Simulation summary

DFT (PBEsol) gives the (100) Pt4NiCu5 surface in C2/m, No. 12 (thickness t = 13.0 Å) a net moment of 0.12 μB per atom.